Computed values

Sr3Y2Sb4 in No. 82 | r2SCAN | total magnetic moment per atom 0.0 μB/atom
Ca2Ni2O5 in No. 55 | r2SCAN | modulus of rigidity (G) 63 GPa | elastic modulus (E) 164 GPa
KFe2Sb2 in No. 65, double counting: fixed, bands: r2scan, kelvin: 600 | r2SCAN+DMFT at 600 K with a fixed double counting | DMFT magnetic-ion character of the band-edge states (lesser of the two edge values, 0 if there is no gap or a broad band defines it) 0.00 % | DMFT lasting moment m averaged over the Fe sites 1.85 μ_B
LaAuS in No. 63 | r2SCAN+rVV10 | total magnetic moment per atom 0.0 μB/atom